| Crystal | System | Functional | Remark | Result |
|---|---|---|---|---|
| GaMe3 adsorbed on amorphous HfO2 with 6.7 OH per nm² | coverage 0.84 per nm², intact | ωB97M-V//r2SCAN+rVV10 | not checked against measurements; one small patch, and a learned potential made the glass | adsorption energy, negative when adsorption is favourable -1.12 eV |
| F adatom on OH/H-terminated Si(100)-(2×1) (one of each per dimer, all OH on the same side of the row) | coverage of 0.85 nm⁻² | HSE06-D3//r2SCAN+rVV10 | not checked against measurements; a bond of the surface opens | adsorption energy, negative when adsorption is favourable -3.80 eV; adsorption energy relative to ½ F₂ -3.03 eV |
| H₂S adsorbed on the α-cristobalite SiO₂ (101) surface with 2.4 OSiMe3 nm⁻² and 2.4 OH nm⁻² | molecularly adsorbed at 0.61 per nm² | HSE06-D3//r2SCAN+rVV10 | not checked against measurements; one of several forms of this termination | adsorption energy, negative when adsorption is favourable -0.52 eV |
| AlCl₃ adsorbate on 4H-SiC(0001) with a complete Si–H termination layer | molecularly adsorbed at 1.02 per nm² | HSE06-D3//r2SCAN+rVV10 | not checked against measurements; counts from the monomer, though the vapour can be largely dimers | adsorption energy, negative when adsorption is favourable -0.68 eV |
| atomic S on bare alpha-Al₂O₃(0001) | coverage of 0.73 nm⁻² | RPBE-D3//r2SCAN+rVV10 | not checked against measurements | adsorption energy, negative when adsorption is favourable -1.88 eV |
| acetic acid adsorbed on bare β-Si3N4(0001) | molecularly adsorbed at 0.67 per nm² | r2SCAN+rVV10 | not checked against measurements; the surface is metastable, as it has a lower form; at best metastable, as a reacted form is lower in r2SCAN+rVV10 | adsorption energy, negative when adsorption is favourable -2.87 eV |
| adsorbed N₂H₄ on Ru(0001) with preadsorbed NH at 5.9 per nm² | supercell area of 1.02 nm² | rev-vdW-DF2 | this method missed its lab check on clean surfaces | surface binding energy of the adsorbate, E_b (negative if bound) -1.29 eV; ΔE_ads relative to the clean surface (positive = weaker adsorption) 0.44 eV |
| Zn(C₂H₅)₂ on the (111) surface of iridium | - | r2SCAN+rVV10//rev-vdW-DF2 | the same calculation in rev-vdW-DF2 missed its lab check; some starts fell apart, so it may be short-lived | surface binding energy of the adsorbate, E_b (negative if bound) -2.52 eV; formation energy relative to Zn(s), CH₄(g) and H₂(g) 1.70 eV |